Calculated properties

We ran DFT-r2SCAN on ordered Cd₀.₅Zn₀.₅S₀.₂₅Te₀.₇₅ (R3m, #160) and found that its formation energy from the elements is -0.6 eV atom⁻¹.